Co2Cu3 in R-3m
functional: GGA-PBEsol
density of states within about 0.2 eV of the Fermi energy: 0.914 states/eV per atom
spin polarization near the Fermi level: -62.63 %
largest local magnetic moment (spin contribution): 1.610 μB

rock salt LaSb in Fm-3m, cubic, (001) in-plane biaxial strain of +1.5%, no out-of-plane cell relaxation
functional: revPBE+D3(BJ)-ATM
remark: doubtful
density of states within about 0.2 eV of the Fermi energy: 0.135 states/eV per atom

ScZn3C2 in P6/mmm, hexagonal, in the unit cell of LaZn3C2
functional: GGA-PBE
remark: doubtful
density of states within about 0.2 eV of the Fermi energy: 0.438 states/eV per atom

B3AlN2Sb2 in P3m1, trigonal
functional: r²SCAN
density of states within about 0.2 eV of the Fermi energy: 0.177 states/eV per atom

cubic perovskite LaNiO3
functional: WC
density of states within about 0.2 eV of the Fermi energy: 0.299 states/eV per atom

ordered Ta1.5Nb1.5C2 in P3m1, trigonal
functional: GGA-PBEsol
remark: doubtful: the average over energy may be far from the value at the Fermi level itself, and can even change the other way
density of states within about 0.2 eV of the Fermi energy: 0.642 states/eV per atom

HfMoS5 in I4mm, tetragonal, in the unit cell of VMoS5
functional: LAK
density of states within about 0.2 eV of the Fermi energy: 0.437 states/eV per atom

CuAlO2 in P4mm, tetragonal
functional: GGA-PBEsol
density of states within about 0.2 eV of the Fermi energy: 0.289 states/eV per atom
avg. Fermi velocity vF: 1.751 10⁵ m/s

PtNi3Al4 in P4/mmm, tetragonal
functional: AM05
density of states within about 0.2 eV of the Fermi energy: 0.411 states/eV per atom

ordered PtS0.5Se1.5 in P3m1, trigonal, ε_[11-20] = +1.2%, uniaxial
functional: r²SCAN
remark: doubtful
density of states within about 0.2 eV of the Fermi energy: 0.155 states/eV per atom

PtPdNi2Si4 in Pm, monoclinic
functional: GGA-PBEsol
density of states within about 0.2 eV of the Fermi energy: 0.323 states/eV per atom

NaPb in P4/mmm, tetragonal
functional: GGA-PBEsol
density of states within about 0.2 eV of the Fermi energy: 0.460 states/eV per atom
avg. Fermi velocity vF: 10.50 10⁵ m/s
VRH shear modulus G: 14.73 GPa
isotropic Young's modulus in the Voigt–Reuss–Hill (VRH) scheme: 37.59 GPa
second-order elastic constant C11: 58.02 GPa
second-order elastic constant C12: 15.79 GPa

VZrCN in R3m
functional: r²SCAN
density of states within about 0.2 eV of the Fermi energy: 0.441 states/eV per atom
avg. Fermi velocity vF: 4.066 10⁵ m/s

InBN2 in P-6m2, hexagonal
functional: r2SCAN+rVV10
density of states within about 0.2 eV of the Fermi energy: 0.112 states/eV per atom

MnNiZnSn in P4mm, tetragonal
functional: GGA-PBE
density of states within about 0.2 eV of the Fermi energy: 0.574 states/eV per atom
avg. Fermi velocity vF: 4.101 10⁵ m/s
spin polarization near the Fermi level: -29.49 %
largest local magnetic moment (spin contribution): 3.297 μB

MoRu in P-6m2, -1.2% biaxial strain in the (0001) plane
functional: GGA-PBEsol
density of states within about 0.2 eV of the Fermi energy: 0.834 states/eV per atom
avg. Fermi velocity vF: 5.448 10⁵ m/s
strain energy per atom: 8.197 meV atom⁻¹
mean in-plane stress (negative in compression): -8.143 GPa